{"formula": "cubic AlSb", "sg": "F4̄3m", "case": "Al primary knock-on atom (PKA), E_PKA = 20.6 eV, one run, T = 0 K, 144 atoms, CN = 4 (Sb), initial velocity along [-1 0.15 0.55], 46° off the PKA→bonded neighbor vector, impact parameter b = 1.2 Å to Sb 5.0 Å ahead", "xc": "r2SCAN", "remark": "not checked against measurements", "total formation energy of the relaxed residual defects [eV]": 4.64}
{"formula": "SiH₃ on the Si-terminated tetragonal WSi₂(112) surface at an initial O coverage of 14.5 atoms/nm²", "case": "simulation cell of 1.24 nm² in the surface plane", "xc": "rev-vdW-DF2", "remark": "this method missed its lab check on clean surfaces; the surface itself rearranges; an adsorbed state may be short-lived; the layer has a lower arrangement that the search missed; may include a further rebuilding of the surface", "adsorption energy penalty vs. the clean surface (positive = weaker binding) [eV]": 0.87}
{"formula": "tetragonal SrTiO₃", "sg": "I4/mcm", "case": "defect pair of H at an interstitial site and a missing Ti atom (Hᵢ–v_Ti), charge -3, C1 but nearly Cs symmetry, atom: the defect's H, with 1 O as neighbours", "xc": "r2SCAN", "remark": "the perfect host has unstable modes in r2SCAN", "Einstein frequency along the stiffest axis (all other atoms fixed) [1/cm]": 3506, "single-atom vibrational frequency along the axis of intermediate stiffness with all other atoms frozen [1/cm]": 630, "single-atom vibrational frequency in the softest direction with all other atoms frozen [1/cm]": 623}
{"formula": "amorphous indium-gallium oxide (1:2 In:Ga)", "case": "O atom (bonded to 3 Ga; 3.68 Å from the defect) at interstitial H (charge -1; as a hydroxyl; nearest metals Ga at 2.4 Å, Ga at 2.5 Å, Ga at 2.5 Å, In at 2.9 Å and Ga at 3.2 Å)", "xc": "r2SCAN", "remark": "such values missed their lab check; a learned potential made the glass; metals trap two of the electrons, and in HSE06 such forms are almost never as stable as charge +1", "C_Q(¹⁷O) [MHz]": 5.23, "EFG asymmetry parameter η": 0.30}
{"formula": "product complex of the gas-phase silylation Ru(CH2CHCH2)2(cod) + Si2H6 → Ru(CH2CHCH2)(SiH3)(cod) + SiH3CH2CHCH2", "case": "singlet; cod: 1,5-cyclooctadiene", "xc": "PW6B95-D3(BJ)//ωB97X-D3(BJ)", "remark": "not checked against measurements", "ΔH_298 with respect to the isolated reactants [kJ mol⁻¹]": -34.0}
{"formula": "(001)-oriented polar orthorhombic Hf₀.₅Zr₀.₅O₂ (space group Pca2_1) between short-circuited titanium-terminated TiN(111) electrodes", "case": "8 cation planes thick, ordered alloy, rock-salt TiN strained to fit the film, single domain, polarization counted from cubic fluorite, with Si in place of all the outermost cations at its top interface, polarized toward the top interface", "xc": "TASK on r2SCAN+rVV10 geometries", "remark": "not checked against measurements; an interface reacted; the reference film became distorted at an interface", "change in electron barrier height at the top interface relative to the stoichiometric interface [eV]": 0.04}
{"formula": "cubic CuZn", "sg": "Pm3̄m", "case": "pure shear stress on the (112) plane in the [1̄1̄1] direction", "xc": "r2SCAN", "stiffness of the softest long-wavelength acoustic mode at a shear strain of 5.2% [GPa]": 7.7}
{"formula": "tetragonal GeO₂", "case": "substitutional Os impurity at the Ge site (Os_Ge), charge +1, spin 3/2, about D2h symmetry, nucleus: Os with 6 O at 1.93 to 1.94 Å, part of the defect and with the most spin", "xc": "r2SCAN on HSE06 geometries", "remark": "the ground state is unsure", "Voronoi spin population of the atom [electrons]": 1.963}
{"formula": "amorphous-phase InGaZnO₄", "case": "O atom (bonded to 2 In and 2 Zn; 2.29 Å from the defect) at an O vacancy (charge +2; the missing O was bonded to 4 Zn; nearest metals Zn at 2.3 Å, Zn at 2.4 Å, Zn at 2.4 Å, Zn at 3.3 Å and Zn at 3.4 Å)", "xc": "r2SCAN", "remark": "such values missed their lab check; a learned potential made the glass", "C_Q(¹⁷O) [MHz]": -3.36, "EFG asymmetry parameter η": 0.61}
{"formula": "regular N atom (as a self-trapping site) near the interface of SiO2 on Si3N4", "case": "d = 3.1 Å from interface 1 into a-Si₃N₄, local coordination 3 × Si", "xc": "HSE06", "remark": "one site in one model; this method missed its lab check", "E(0/-1) − E_V, with E_V of amorphous Si₃N₄ [eV]": 3.36, "thermodynamic transition level (0/-1), energy below the conduction band minimum of amorphous Si₃N₄ [eV]": 1.08, "E(0/-1) − E_V, with E_V of amorphous SiO₂ [eV]": 5.78, "thermodynamic transition level (0/-1), energy below the conduction band minimum of amorphous SiO₂ [eV]": 1.70}
{"formula": "bixbyite Dy2O3", "case": "palladium-for-dysprosium substitution, 8a site, CN = 6 (O), d_avg = 2.28 Å", "xc": "HSE06", "d_min(Pd–O), q = +3 [angstrom]": 1.95, "palladium displacement from the lattice site in the +3 charge state [angstrom]": 0.04, "d_min(Pd–O), q = +1 [angstrom]": 2.04, "palladium displacement from the lattice site in the +1 charge state [angstrom]": 0.00, "d_min(Pd–O), q = 0 [angstrom]": 2.09, "palladium displacement from the lattice site in the 0 charge state [angstrom]": 0.00}
{"formula": "cubic BAs", "sg": "F4̄3m", "case": "defect pair of H at an interstitial site and a substitutional Si impurity at the B site (Hᵢ–Si_B), charge 0, C3v symmetry, local vibrational mode: the 4th highest of 4, mostly of atoms other than the defect's H, in a phonon gap", "xc": "r2SCAN", "remark": "its lab check passed, but had no case like this", "isotopic shift Δν in the harmonic approximation (³⁰Si relative to ²⁸Si at a site 1.53 Å from the H of the defect) [1/cm]": -9.1}
{"formula": "amorphous In-Ga oxide (In:Ga = 1:1)", "case": "Ga atom (bonded to 4 O; 3.93 Å from the defect) at an O vacancy holding two H (charge 0; as two H on metals; the missing O was bonded to 2 In and 2 Ga; nearest metals Ga at 2.2 Å, Ga at 2.2 Å, In at 2.3 Å, In at 2.8 Å and In at 3.4 Å)", "xc": "r2SCAN", "remark": "not checked against measurements; a learned potential made the glass; with the core hole its sign may differ", "ΔE_B(Ga 1s, initial state) with respect to the pristine-film Ga average [eV]": 0.22, "initial-state contribution to the Ga 1s binding energy shift, referenced to the same atom with no defect present [eV]": 0.13}
{"formula": "m-ZrO₂", "case": "defect pair of a substitutional Nb impurity at the Zr site and a substitutional Ge impurity at the Zr site (Nb_Zr–Ge_Zr), minimum-energy configuration at every charge state", "xc": "r2SCAN", "remark": "not checked against measurements", "Ω_rel for q = -1 with E_F at the valence-band maximum [Å³]": 5.8, "charge-state -1 relaxation volume, Fermi level pinned to the conduction band edge [Å³]": 5.7, "rate of change of the formation energy with equibiaxial tensile strain in (001), charge -1, Fermi level at the top of the valence band [meV/%]": -30, "strain coefficient of the formation energy for uniaxial stress along [100], tension positive, charge state q = -1, E_F = VBM [meV/%]": -63}
{"formula": "aqueous oxidation of the Si-H bond of Si(OH)₃-H by H₂O₂ with F⁻", "case": "3 extra explicit H2O, preassociated etchant at 1 mol/L, multistep oxidation", "xc": "ωB97M-V/SMD//B3LYP-D4", "remark": "this method missed its lab check", "Gibbs free energy of the reactant complex relative to the separated reactants at 25 °C [kJ mol⁻¹]": 3.1, "Gibbs free energy of the first transition state (Si-O bond formation and 3 H transfers) relative to the separated reactants at 25 °C [kJ mol⁻¹]": 79.7, "Gibbs energy of the addition intermediate at 25 °C measured from the isolated reactants [kJ mol⁻¹]": 50.4, "ΔG of the product complex vs. separated reactants (25 °C) [kJ mol⁻¹]": -443.7}
{"formula": "amorphous Ga-Zn oxide (Ga:Zn = 2:1)", "case": "O atom (bonded to 2 Ga and 1 Zn; 2.98 Å from the defect) at an O vacancy holding one H (charge +1; as H on metal; the missing O was bonded to 3 Ga; nearest metals Ga at 1.6 Å, Ga at 2.7 Å, Ga at 3.2 Å, Ga at 3.4 Å and Zn at 3.4 Å)", "xc": "LAK on r2SCAN geometries", "remark": "such values missed their lab check; a learned potential made the glass", "C_Q(¹⁷O) [MHz]": 4.98}
{"formula": "cubic CoSi", "sg": "P2₁3", "case": "one I atom captured by the Si monovacancy, I coordinated by 7 Co and 6 Si, vacancy formation energy included, I from HI releasing H₂, removed Si referenced to elemental Si", "xc": "RPBE on rescaled r2SCAN geometries", "remark": "not checked against measurements", "dissolution energy neglecting zero-point vibrations [eV]": 6.15, "solution energy E_sol with r²SCAN ZPE [eV]": 6.19}
{"formula": "uncovered (111) face of rhodium", "case": "band of the antisymmetric deformation of CH3 bonded to N (the lower in wavenumber of 2 such; 2 modes per cell) at the reacting site before the step NMe2* + H* → HNMe2 (earlier: HNMe2 dissociates at a bond to H), lateral cell size 1.0 nm²", "xc": "rev-vdW-DF2", "remark": "such values missed their lab check in r2SCAN+rVV10", "intensity-weighted mean harmonic frequency [1/cm]": 1349}
{"formula": "the reaction (EtCp)* → cyclo[C(CHCH3)CHCHCHCH]* + H* on Ni/Si-terminated NiSi(010) (axes b < a < c)", "xc": "r2SCAN+rVV10//rev-vdW-DF2", "remark": "not checked against measurements", "reaction energy with each species adsorbed separately [eV]": -0.67}
{"formula": "tetragonal ordered In₀.₅Al₀.₅P", "sg": "P4̄m2", "case": "substitutional Ir impurity at the Al site (Ir_Al)", "xc": "DD-RSH-CAM", "remark": "spin-orbit coupling matters here, and is left out; less sure for a partly filled d or f shell; a lower state may be missing", "(0/+1) defect level above the top of the valence band [eV]": 0.66, "(0/+1) defect level below the bottom of the conduction band [eV]": 1.72, "(-1/0) defect level above the top of the valence band [eV]": 1.32, "(-1/0) defect level below the bottom of the conduction band [eV]": 1.05}
{"formula": "amorphous mixed oxide of indium, gallium and zinc in the atomic proportions 2:3:1", "case": "Ga atom (bonded to 4 O at 1.81 to 1.90 Å), undefected host, quenched structure no. 7", "xc": "r2SCAN", "remark": "such values missed their lab check; a learned potential made the glass", "NQCC C_Q for Ga-71 [MHz]": -20.6, "EFG asymmetry parameter η": 0.73}
{"formula": "Ti substituting for Mo at the coincidence interface of tetragonal MoSi₂(110) with β-Si₃N₄(0001)", "case": "site of lowest segregation energy, one solute atom per 0.53 nm², near-coincidence match of 3:1 surface cells, in-plane rotation 29.9°, misfit accommodated by straining Si₃N₄ 3.1% and 2.8%", "xc": "r2SCAN", "remark": "an idealized interface, with no sites tried inside the Si3N4", "solute-to-nearest-Si distance for the Ti solute [angstrom]": 2.63, "solute-to-nearest-Mo distance for the Ti solute [angstrom]": 2.80, "net Bader charge of the Ti solute [e]": 1.32, "Voronoi volume of the Ti solute [Å³]": 14.5}
{"formula": "clean GaN(101̄0) surface", "case": "Hf atom (bonded to 4 Cl, and to 2 N of the surface) of intact adsorbed HfCl4, adsorbed at a surface density of 1.01 × 10¹⁴ per cm²", "xc": "r2SCAN on r2SCAN+rVV10 geometries", "ground-state q_Bader(Hf) [e]": 2.36}
{"formula": "amorphous mixed oxide of indium, gallium and zinc in the atomic proportions 2:1:3", "case": "O atom (bonded to 2 In, 1 Ga and 2 Zn at 1.89 to 2.50 Å), undefected host, quenched structure no. 5", "xc": "r2SCAN", "remark": "such values missed their lab check; a learned potential made the glass", "C_Q(¹⁷O) [MHz]": 0.90, "EFG asymmetry parameter η": 0.89}
{"formula": "a bilayer of SnSSe (S-Sn-Se from the bottom) on ZrSe2 in AbC AbC stacking", "case": "sites lettered from the bottom, anions in capitals, strained to a common lattice", "xc": "rev-vdW-DF2", "remark": "not checked against measurements", "ΔV (top vacuum − bottom vacuum) [mV]": 192.1, "ω_shear (rigid layers) [1/cm]": 19.5, "out-of-plane rigid-layer mode frequency [1/cm]": 32.2}
{"formula": "acetone adsorbed on Si(111), with one H on each top Si atom", "case": "undissociated, 0.87 molecules/nm²", "xc": "ωB97M-V//r2SCAN+rVV10", "remark": "not checked against measurements; at best metastable, as a reacted form is lower in r2SCAN+rVV10", "binding energy to the surface (negative if bound) [eV]": -0.28}
{"formula": "InAs", "sg": "F-43m", "case": "in biaxial tension in (100), equal strains in the plane, free along its normal", "xc": "RPBE", "remark": "not checked against measurements", "theoretical strength σ_th under biaxial loading (first maximum of true stress vs. strain) [GPa]": 7.16, "biaxial engineering strain at peak stress [%]": 20}
{"formula": "free-standing graphene membrane with a 21.8° 5-7 tilt grain boundary and one Br atom", "xc": "RPBE-D3(0) on r2SCAN+rVV10 geometries", "remark": "r2SCAN+rVV10 missed the one such barrier measured; bonds of the sheet break open; a lower site may be missing; the atom probably desorbs more easily than it passes; partly strain, at r2SCAN+rVV10's lattice constant", "activation energy for crossing the sheet from the site where it lands [eV]": 9.85}
{"formula": "uncovered (110) face of molybdenum", "case": "band of the antisymmetric stretch of H bonded to Mo and Si (mixed with the symmetric stretch of H bonded to Mo and Si; the lower in wavenumber of 2 such; one mode per cell) at the reacting site before the step SiH2Cl* → SiH2* + Cl* (earlier: SiH2Cl2 dissociates at its bond to Cl), lateral cell size 1.1 nm²", "xc": "r2SCAN+rVV10", "fraction of the band's vibrational character from the assigned motion [%]": 70}
{"formula": "cubic Sc₂O₃", "case": "Sc-vacancy-assisted migration of Sc-site Ti, path: the lowest for long-range travel, charge -2", "xc": "r2SCAN", "remark": "a rival form or path lies close; not checked against measurements", "diffusion barrier at -1.5% volume change under isotropic (hydrostatic) strain [eV]": 2.988, "diffusion barrier at +1.5% volume change under isotropic (hydrostatic) strain [eV]": 2.803, "lowest migration barrier over all orientations under -2% biaxial strain in the (001) plane [eV]": 2.830, "lowest migration barrier over all orientations under +2% biaxial strain in the (001) plane [eV]": 2.374, "migration energy at -1% strain under uniaxial stress along [110], most favorable orientation [eV]": 2.900, "migration energy at +1% strain under uniaxial stress along [110], most favorable orientation [eV]": 2.790}
{"formula": "h-BN", "sg": "P63/mmc", "case": "Be on B's site next to C on N's site, at the measured lattice, charge +1, spin 1/2, about Cs symmetry, nucleus: B with 3 N at 1.44 to 1.46 Å, 1.46 Å from the atom with the most spin, mean of 2 alike, the lower in isotropic coupling's size of 2 such", "xc": "HSE06", "remark": "in a test radical the isotropic part was over 25% off the all-electron value", "smallest-magnitude principal value of the ¹¹B hyperfine tensor [MHz]": -5.32, "¹¹B principal hyperfine component A_2 (intermediate in magnitude) [MHz]": -12.9, "largest-magnitude principal value of the ¹¹B hyperfine tensor [MHz]": -15.0, "core contribution to A_iso(¹¹B) [MHz]": 0.42}
{"formula": "bare monoclinic HfO2(-111)", "case": "ordered monolayer of the carboxylic acid C7HF5O2 (R-COOH → RCOO* + H*, R = pentafluorophenyl, H* on a surface anion)", "xc": "rev-vdW-DF2", "remark": "this kind of calculation missed its lab check", "packing density with the lower energy per molecule (2.29 vs. 3.44) [molecules/nm²]": 2.29}